First-principles data

Task: estimate the DD-r2SCANH result for cuprite Cu$_2$O.
Answer: computed band gap 1.80 eV
In experiments on it, the band gap is 2.1 eV (298 K).

Q: What does HSE06 hybrid DFT give for rhombohedral LiLaS$_2$ (space group R$\bar{3}$m, #166)?
A: The computed direct band gap is 3.667 eV.

Task: estimate the HSE06 hybrid DFT result for 3R-CuInO$_2$.
Answer: computed direct band gap 2.647 eV

Q: What does HSE06 hybrid DFT give for monoclinic TaVW$_2$ (space group P2/m, #10)?
A: The computed band gap is 0.00 eV.

Task: estimate the HSE06+BSE result for rhombohedral Na$_2$SrPbCl$_6$ (space group R3, #146).
Answer: E$_B$ of the lowest-lying direct exciton 1.059 eV, photon energy of the first optically allowed exciton resonance 4.324 eV and n$_{BSE}$(589 nm) 1.962

Task: estimate the DFT-LDA result for monoclinic Rh$_2$Co$_3$Ni (space group C2/m, #12) (-1% [001] uniaxial strain).
Answer: magnetic moment 1.04 Bohr magnetons per atom

Task: estimate the r2SCAN+D4 result for orthorhombic Ga$_2$BiAsO$_8$ (space group Cmmm, #65).
Answer: enthalpy of formation -1.53 eV atom⁻¹

Task: estimate the TM result for tetragonal ZrRh$_2$Ag (space group P4/mmm, #123).
Answer: atomic volume 15.8 Å³ per atom